First-principles data

Task: estimate the r2SCAN meta-GGA result for CdO$_6$PbSc$_2$ (No. 187) (remark: doubtful: it includes the strain energy of another functional's geometry).
Answer: formation energy from the elements -2.20 eV atom⁻¹

Task: estimate the DFT (PBEsol) result for AsNb$_2$P (No. 44) (remark: doubtful: it includes the strain energy of another functional's geometry).
Answer: formation energy from the elements -0.90 eV atom⁻¹

Task: estimate the DFT-LDA result for HgMgS$_3$Zn (No. 156) (remark: doubtful: it includes the strain energy of another functional's geometry).
Answer: formation energy from the elements -0.73 eV atom⁻¹

Q: What does MACE-MPA-0 (machine-learned potential) give for SnTi$_{12}$TlZn$_2$ (No. 187)?
A: The formation energy from the elements is -0.11 eV atom⁻¹.

Q: What does PET-OMAD-S (machine-learned potential) give for Sc$_2$SnTe$_4$ (No. 119)?
A: The formation energy from the elements is -0.85 eV atom⁻¹.

Q: What does PET-OMat-S (machine-learned potential) give for Co2Ni2GeSi3 (Pm)?
A: The formation energy from the elements is -0.44 eV atom⁻¹.

Task: estimate the DFT (PBEsol) result for Al$_2$As$_3$Ga$_2$Sb (No. 115).
Answer: formation energy from the elements -0.27 eV atom⁻¹

Task: estimate the DFT (PBEsol) result for CSi$_7$ (No. 160).
Answer: formation energy from the elements 0.23 eV atom⁻¹

Task: estimate the PW91 result for beryllium silicon nitride (No. 187).
Answer: formation energy from the elements -0.29 eV atom⁻¹

Task: estimate the PET-OMat-S (machine-learned potential) result for Al$_2$B$_2$N$_3$Sb (No. 8).
Answer: formation energy from the elements -0.50 eV atom⁻¹

Task: estimate the revPBE result for GePd$_2$ (No. 194).
Answer: formation energy from the elements -0.38 eV atom⁻¹

Q: What does DFT (PBE) give for TaVS5 (Pmm2)?
A: The formation energy from the elements is -0.63 eV atom⁻¹.

Task: estimate the vdW-DF-C09 result for Sb4SeTe5 (Cm).
Answer: formation energy from the elements -0.11 eV atom⁻¹

Q: What does r2SCAN meta-GGA give for MoN$_4$TaW$_2$ (No. 38)?
A: The formation energy from the elements is -0.55 eV atom⁻¹.

Q: What does optB88-vdW give for AuIn2Sn2 (I4mm) (remark: doubtful: it includes the strain energy of another functional's geometry)?
A: The formation energy from the elements is 0.00 eV atom⁻¹.

Q: What does PBE+U give for Cs$_6$MnO$_4$ (No. 186)?
A: The formation energy from the elements is -1.32 eV atom⁻¹.